{"compound": "TiRhAg", "space_group": "C2/c", "method": "SG4", "enthalpy of formation [eV per atom]": -0.33}
{"compound": "InBaLiSb2", "space_group": "#119", "method": "SOGGA11", "enthalpy of formation [eV per atom]": -0.79}
{"compound": "BiCoTi", "space_group": "#216", "method": "PBEsol", "enthalpy of formation [eV per atom]": -0.36}
{"compound": "AgBi2Sc3Se8", "space_group": "#160", "method": "r2SCAN+D3(BJ)-ATM+SOC", "enthalpy of formation [eV per atom]": -1.16}
{"compound": "InLaCa2N", "space_group": "#123", "method": "PET-MAD-S 1.6 (machine-learned potential)", "enthalpy of formation [eV per atom]": -0.97}
{"compound": "SnInAg", "space_group": "#166", "method": "BEEF-vdW", "remark": "doubtful: it includes the strain energy of another functional's geometry", "enthalpy of formation [eV per atom]": 0.11}
{"compound": "OsCa2O6", "space_group": "#147", "method": "LDA", "enthalpy of formation [eV per atom]": -2.25}
{"compound": "CoPt2Ni2", "space_group": "I4mm", "method": "r2SCAN", "enthalpy of formation [eV per atom]": -0.08}
{"compound": "ordered Mg0.5Hg0.5Te", "space_group": "#31", "method": "LDA", "enthalpy of formation [eV per atom]": -0.43}
{"compound": "Cu3Mo", "space_group": "#25", "method": "mBEEF", "remark": "doubtful: it includes the strain energy of another functional's geometry", "enthalpy of formation [eV per atom]": 0.28}
{"compound": "ZnSrAsH", "space_group": "#156", "method": "r2SCAN", "enthalpy of formation [eV per atom]": -0.85}
{"compound": "Hf2TaMo3", "space_group": "Cmm2", "method": "r2SCAN", "enthalpy of formation [eV per atom]": 0.06}
{"compound": "InSc4GaN6", "space_group": "#156", "method": "PBEsol", "enthalpy of formation [eV per atom]": -1.36}
{"compound": "Pt3In4", "space_group": "Cmmm", "method": "OFR2", "remark": "doubtful: it includes the strain energy of another functional's geometry", "enthalpy of formation [eV per atom]": -0.47}
{"compound": "Bi2ZnSr2", "space_group": "#36", "method": "r2SCAN+SOC", "enthalpy of formation [eV per atom]": -0.82}
{"compound": "Co2ZrLaGe2", "space_group": "#164", "method": "MACE-MPA-0 (machine-learned potential)", "enthalpy of formation [eV per atom]": -0.66}
{"compound": "AlNa2F5", "space_group": "#123", "method": "PBEsol", "enthalpy of formation [eV per atom]": -3.13}
{"compound": "Ga2SSe2", "space_group": "#9", "method": "PBEsol", "enthalpy of formation [eV per atom]": -0.60}
{"compound": "SnAg3F7", "space_group": "#8", "method": "LDA", "enthalpy of formation [eV per atom]": -1.92}
{"compound": "Ti2CAs", "space_group": "#166", "method": "SevenNet-0 (machine-learned potential)", "remark": "doubtful: it relaxed to a cell whose proportions differ from the given one's by over 8%", "enthalpy of formation [eV per atom]": -0.96}
{"compound": "NaClF2", "space_group": "#194", "method": "LDA", "enthalpy of formation [eV per atom]": -2.08}
{"compound": "SrCa3Pb6Ga2", "space_group": "R3m", "method": "r2SCAN+SOC", "enthalpy of formation [eV per atom]": -0.37}
{"compound": "PdMnTiHf", "space_group": "#99", "method": "r2SCAN", "enthalpy of formation [eV per atom]": -0.38}
{"compound": "SnY2CaN", "space_group": "#123", "method": "rSCAN", "enthalpy of formation [eV per atom]": -1.22}